Calculated properties

r²SCAN run on TaVGe (Fmmm), in the TaNbGe lattice finished: density of electronic states g(E) within roughly 0.2 eV on either side of the Fermi level = 0.738 states/eV per atom, unscreened plasma energy averaged over polarisation directions = 3.111 eV, (ρλ)_avg over directions = 17.52 10⁻¹⁶ Ω m²
r²SCAN+D3(BJ) run on Ta2CN (P3m1) finished: density of electronic states g(E) within roughly 0.2 eV on either side of the Fermi level = 0.534 states/eV per atom, avg. Fermi velocity v_F = 3.669 10⁵ m/s, unscreened plasma energy averaged over polarisation directions = 4.449 eV, Drude ħω_p (ab-plane component) = 4.091 eV, intraband plasma frequency ω_p (E ∥ c) = 5.091 eV, (ρλ)_avg over directions = 11.53 10⁻¹⁶ Ω m²
SOGGA run on ordered In0.8Al0.2P0.2Sb0.8 (R3m) finished: density of electronic states g(E) within roughly 0.2 eV on either side of the Fermi level = 0.040 states/eV per atom
LDA run on NiCu3Ag2 (P-3m1), +1% uniaxial strain along [0001] finished: density of electronic states g(E) within roughly 0.2 eV on either side of the Fermi level = 0.472 states/eV per atom
optB88-vdW run on Cu3Ni3Sn2 (Fmmm) finished: density of electronic states g(E) within roughly 0.2 eV on either side of the Fermi level = 0.551 states/eV per atom
HSE12 run on HfAuZn2 (F-43m), in the HfPdZn2 lattice finished: density of electronic states g(E) within roughly 0.2 eV on either side of the Fermi level = 0.261 states/eV per atom, avg. Fermi velocity v_F = 8.869 10⁵ m/s
LAK run on TiCu2Al (F-43m), in the TiCu2Ga lattice finished: density of electronic states g(E) within roughly 0.2 eV on either side of the Fermi level = 0.539 states/eV per atom, avg. Fermi velocity v_F = 3.637 10⁵ m/s
r²SCAN run on Ru2NiAl3 (P4/mmm) finished: density of electronic states g(E) within roughly 0.2 eV on either side of the Fermi level = 0.527 states/eV per atom